DFT results

With r2SCAN+rVV10, we obtain for monoclinic (P21/c) HfO2 with Si on 6.25% of the cation sites (clamped to the polar phase's (111) plane at 0% biaxial strain, in its own lowest orientation, one quasi-random Hf30Si2O64 cell) (remark: the monoclinic phase is strongly distorted) an average transverse effective charge Z*T of Si of 4.13 e, an average transverse effective charge Z*T of Hf of 5.18 e and an average transverse effective charge Z*T of O of -2.56 e.